A (021)-oriented surface of MgCoAl4 [Cmcm, orthorhombic] was studied in DFT-r2SCAN, where its specific surface energy equals 1.30 J/m^2.

weberite-type Ag2NiCrF7 [Imma] was studied in r2SCAN+U, where its elongation of the Wulff polyhedron equals 1.38, its Wulff shape flatness equals 1, its relative area of the most exposed facet family in the Wulff construction equals 34 %, its weighted surface energy γ̄ (Wulff shape) equals 0.71 J/m^2, its energy of formation of a 5 nm nanocrystal equals -2.105 eV per atom and its sphericity of the Wulff shape equals 0.923.

Within r2SCAN+rVV10, against HSE06's band edges, a Mg interstitial in Cu2SiTe3 [Cc, monoclinic] is found to have a donor ionization energy ΔED from the conduction band edge of 0.24 eV and a deepest defect level measured from the nearest band edge of 0.39 eV.

TiPt6Ga [P4/mmm, tetragonal] was studied in BEEF-vdW, where its mass per unit volume equals 17.12 g/cm^3, its energy relative to competing phases equals -5 meV per atom and its density of states at the Fermi level equals 0.58 per eV per atom.

A (110)-oriented surface of Ag8Cd3AuGe4Te12Se4 [Cm, monoclinic] was studied in r2SCAN+rVV10, where its specific surface energy equals 0.45 J/m^2.

Ba3BiP [P21/c] was studied in HSE06 with spin-orbit coupling, where its HSE06 band-gap energy (SOC included) equals 0.84 eV, its VBM spin splitting (HSE06) equals 0.000 meV, its HSE06 linear spin-splitting constant α_VBM equals 0.00 eV Å, its Rashba character of the spin texture around the valence band maximum in HSE06 equals 0.00 %, its conduction-band-edge spin splitting calculated with HSE06 equals 0.000 meV and its HSE06 k-linear spin-splitting coefficient at the CBM equals 0.00 eV Å.

La3Ni13B2 [P6/mmm, hexagonal] was studied in DFT-r2SCAN, where its mean atomic volume equals 13.3 Å^3/atom.

Within HSE06+D3, BiInO4 [P2/c, monoclinic] is found to have a magnetic moment of 0.00 μ_B/atom.

MnReF6 [R-3, rhombohedral] was studied in r2SCAN+rVV10, where its theoretical band-gap energy equals 2.56 eV.

BaCrF5 [P212121, orthorhombic] was studied in r2SCAN+rVV10, where its incompressibility equals 59 GPa.

Sb6O8Se [R-3, rhombohedral] was studied in DFT-HSE06, where its formation energy equals -1.08 eV per atom.

Ta3B2 [P4/mbm] was studied in DFT (LDA), where its theoretical band-gap energy equals 0.00 eV.